At the r2SCAN shifted to the HSE06 gap level, K2BiHgO4 (space group C2) shows a refractive index n (λ → ∞) of 2.13, an optical dielectric constant of 4.55, a real part of the complex refractive index at 589 nm of 2.71, a double refraction at long wavelengths of 0.242, a double refraction for 589 nm light of 0.621 and a direct absorption edge (α = 1 μm⁻¹) of 1.92 eV. At the r2SCAN+rVV10 shifted to the HSE06 gap level, C15H10Br2O (space group P-1) shows a refractive index n (λ → ∞) of 1.81, an optical dielectric constant of 3.29, a real part of the complex refractive index at 589 nm of 1.86, a double refraction at long wavelengths of 0.153, a double refraction for 589 nm light of 0.172 and a reciprocal dispersive power of 24. At the r2SCAN+U+rVV10 shifted to the HSE06 gap level, Cl2F2FeTl2 (space group C2/m) shows a refractive index n (λ → ∞) of 1.99, an optical dielectric constant of 3.97, a real part of the complex refractive index at 589 nm of 2.05, a double refraction at long wavelengths of 0.039, a double refraction for 589 nm light of 0.050 and a reciprocal dispersive power of 22. According to r2SCAN+rVV10 shifted to the HSE06 gap, KLuPo2 (space group P6_3/mmc) has a refractive index n (λ → ∞) of 2.73, an optical dielectric constant of 7.43, a real part of the complex refractive index at 589 nm of 3.25, a double refraction at long wavelengths of 0.192, a double refraction for 589 nm light of 0.467 and a direct absorption edge (α = 1 μm⁻¹) of 2.30 eV. At the r2SCAN shifted to the HSE06 gap level, Cu2F8Zr (space group I222) shows a refractive index n (λ → ∞) of 1.52, an optical dielectric constant of 2.32, a real part of the complex refractive index at 589 nm of 1.53, a double refraction at long wavelengths of 0.037, a double refraction for 589 nm light of 0.039 and a reciprocal dispersive power of 73. At the r2SCAN shifted to the HSE06 gap level, AlLiNiTi (space group F-43m) shows a refractive index n (λ → ∞) of 4.66, an optical dielectric constant of 21.7, a real part of the complex refractive index at 589 nm of 4.40, a direct absorption edge (α = 1 μm⁻¹) of 1.53 eV, a theoretical absorption onset relative to the band gap of 0.43 eV and a direct absorption edge (α = 10 μm⁻¹) of 1.55 eV. According to r2SCAN+U+rVV10 shifted to the HSE06 gap, CoF2O6S2 (space group P-3) has a refractive index n (λ → ∞) of 1.57, an optical dielectric constant of 2.46, a real part of the complex refractive index at 589 nm of 1.58, a double refraction at long wavelengths of 0.069, a double refraction for 589 nm light of 0.073 and a reciprocal dispersive power of 72. According to r2SCAN shifted to the HSE06 gap, Ba3CaO9Sb2 (space group P-3m1) has a refractive index n (λ → ∞) of 1.96, an optical dielectric constant of 3.85, a real part of the complex refractive index at 589 nm of 2.01, a double refraction at long wavelengths of 0.007, a double refraction for 589 nm light of 0.011 and a reciprocal dispersive power of 29. According to r2SCAN shifted to the HSE06 gap, ClLuO3Se (space group Pnma) has a refractive index n (λ → ∞) of 1.82, an optical dielectric constant of 3.30, a real part of the complex refractive index at 589 nm of 1.85, a double refraction at long wavelengths of 0.091, a double refraction for 589 nm light of 0.098 and a reciprocal dispersive power of 42. At the r2SCAN+rVV10 shifted to the HSE06 gap level, AcCaPTe (space group R3m) shows a refractive index n (λ → ∞) of 2.76, an optical dielectric constant of 7.63, a real part of the complex refractive index at 589 nm of 3.39, a double refraction at long wavelengths of 0.043, a double refraction for 589 nm light of 0.154 and a direct absorption edge (α = 1 μm⁻¹) of 2.14 eV. At the r2SCAN+rVV10 shifted to the HSE06 gap level, AgAsNaRb (space group P2_1/m) shows a refractive index n (λ → ∞) of 2.75, an optical dielectric constant of 7.55, a real part of the complex refractive index at 589 nm of 3.20, a double refraction at long wavelengths of 0.580, a double refraction for 589 nm light of 0.669 and a direct absorption edge (α = 1 μm⁻¹) of 1.75 eV. At the r2SCAN+rVV10 shifted to the HSE06 gap level, SSeSn2 (space group Pmc2_1) shows a refractive index n (λ → ∞) of 3.68, an optical dielectric constant of 13.6, a real part of the complex refractive index at 589 nm of 5.13, a double refraction at long wavelengths of 0.183, a double refraction for 589 nm light of 1.301 and a direct absorption edge (α = 1 μm⁻¹) of 1.46 eV. According to r2SCAN+rVV10 shifted to the HSE06 gap, Cl4F2K2Nb (space group C2/m) has a refractive index n (λ → ∞) of 1.71, an optical dielectric constant of 2.91, a real part of the complex refractive index at 589 nm of 1.74, a double refraction at long wavelengths of 0.107, a double refraction for 589 nm light of 0.129 and a direct absorption edge (α = 1 μm⁻¹) of 3.08 eV. According to r2SCAN shifted to the HSE06 gap, Na3Sc2(PO4)3 (space group Cc) has a refractive index n (λ → ∞) of 1.60, an optical dielectric constant of 2.57, a real part of the complex refractive index at 589 nm of 1.62, a double refraction at long wavelengths of 0.008, a double refraction for 589 nm light of 0.009 and a reciprocal dispersive power of 57. According to r2SCAN+rVV10 shifted to the HSE06 gap, C8H8Cd2N16 (space group P2_1/c) has a refractive index n (λ → ∞) of 1.86, an optical dielectric constant of 3.47, a real part of the complex refractive index at 589 nm of 1.99, a double refraction at long wavelengths of 0.371, a double refraction for 589 nm light of 0.590 and a reciprocal dispersive power of 5.4. According to r2SCAN+rVV10 shifted to the HSE06 gap, Br6CuRbY (space group P1) has a refractive index n (λ → ∞) of 1.86, an optical dielectric constant of 3.44, a real part of the complex refractive index at 589 nm of 2.04, a double refraction at long wavelengths of 0.148, a double refraction for 589 nm light of 0.282 and a direct absorption edge (α = 1 μm⁻¹) of 2.25 eV. At the r2SCAN shifted to the HSE06 gap level, ClCu2H3O3 (space group P2_1/c) shows a refractive index n (λ → ∞) of 1.82, an optical dielectric constant of 3.32, a real part of the complex refractive index at 589 nm of 1.87, a double refraction at long wavelengths of 0.069, a double refraction for 589 nm light of 0.085 and a reciprocal dispersive power of 24. In the lab, ClCu2H3O3 (P21/c) shows a refractive index of 1.848 (clinoatacamite, at 589 nm, greatest principal value). In the lab, ClCu2H3O3 (atacamite, Pnma) shows a size of the birefringence of 0.049 (at 589 nm, gamma minus alpha). At the r2SCAN+U shifted to the HSE06 gap level, Cl6K2MnZn (space group R-3) shows a refractive index n (λ → ∞) of 1.77, an optical dielectric constant of 3.12, a real part of the complex refractive index at 589 nm of 1.80, a double refraction at long wavelengths of 0.008, a double refraction for 589 nm light of 0.008 and a reciprocal dispersive power of 34. At the r2SCAN+U shifted to the HSE06 gap level, Ba2CoO6U (space group Fm-3m) shows a refractive index n (λ → ∞) of 2.12, an optical dielectric constant of 4.49, a real part of the complex refractive index at 589 nm of 2.18, a reciprocal dispersive power of 23, a direct absorption edge (α = 1 μm⁻¹) of 3.84 eV and a theoretical absorption onset relative to the band gap of 0.87 eV. At the r2SCAN shifted to the HSE06 gap level, BiF6Y (space group Fm-3m) shows a refractive index n (λ → ∞) of 1.46, an optical dielectric constant of 2.14, a real part of the complex refractive index at 589 nm of 1.48, a reciprocal dispersive power of 47, a direct absorption edge (α = 1 μm⁻¹) of 6.93 eV and a theoretical absorption onset relative to the band gap of 0.00 eV. At the r2SCAN+rVV10 shifted to the HSE06 gap level, BiCl6CsCu (space group C2) shows a refractive index n (λ → ∞) of 1.80, an optical dielectric constant of 3.24, a real part of the complex refractive index at 589 nm of 1.86, a double refraction at long wavelengths of 0.099, a double refraction for 589 nm light of 0.116 and a direct absorption edge (α = 1 μm⁻¹) of 2.58 eV. According to r2SCAN shifted to the HSE06 gap, LaO4Sb (space group C2/c) has a refractive index n (λ → ∞) of 1.96, an optical dielectric constant of 3.83, a real part of the complex refractive index at 589 nm of 1.99, a double refraction at long wavelengths of 0.042, a double refraction for 589 nm light of 0.043 and a reciprocal dispersive power of 39. According to r2SCAN+U shifted to the HSE06 gap, CoCr2GaO6 (space group R3) has a refractive index n (λ → ∞) of 2.26, an optical dielectric constant of 5.11, a real part of the complex refractive index at 589 nm of 2.35, a double refraction at long wavelengths of 0.012, a double refraction for 589 nm light of 0.018 and a reciprocal dispersive power of 18. At the r2SCAN shifted to the HSE06 gap level, LiLaCd2O4 (space group Cmcm) shows a refractive index n (λ → ∞) of 2.09, an optical dielectric constant of 4.37, a real part of the complex refractive index at 589 nm of 2.15, a double refraction at long wavelengths of 0.061, a double refraction for 589 nm light of 0.069 and a reciprocal dispersive power of 23.